Simulation summary

DFT (PBEsol) gives Ge2ZrO6 (Immm) a lowest optical phonon at the zone centre (negative if imaginary) of -373.7 cm⁻¹.
RPBE predicts that BaSrGa8 (C2/m) (+2% uniaxial strain along [100]) has a calculated band gap of 0.00 eV.
MACE-MPA-0 (machine-learned potential) gives the Ta-Nb compound TaNb3 (Pm-3n, cubic) a volume of 18.7 Å³/atom.
DFT (PBE) predicts that low cristobalite (silica) has an energy relative to the C2/c structure of -1.86 meV/atom.